DFT results

HSE06 with r²SCAN's spin-orbit shift predicts that a vertical TeO2/GaSe heterostructure of monolayers has a calculated lower sheet's gap of 2.98 eV and a calculated upper sheet's gap of 3.67 eV.